Computed values

crystal & system & method & remark & number of contacts from film O to electrode V, normalized by interface area [per nm²] & shortest distance from a film oxygen atom to an electrode vanadium atom [Å] & avg. contact length, film O to electrode V [Å] & number of contacts from film Nb to electrode N, normalized by interface area [per nm²] & minimum Nb(film)–N(electrode) interatomic distance d_min [Å] & ⟨d⟩ of Nb(film)–N(electrode) contacts [Å] \\
\hline
FE KNbO3 (tetragonal, P4mm, (001) orientation) contacted on both sides by VN(001) electrodes shorted together & 16 cation planes thick, ending in NbO2 below and KO above, rock-salt VN strained to fit the film, started as one domain, polarized toward the top interface, polarity named as it started, at the interface that the polarization points away from & r²SCAN+rVV10 & not checked against measurements; the film split into two opposed domains, so its polarization and field are only means & 12.7 & 2.12 & 2.14 & 6.3 & 2.24 & 2.24 \\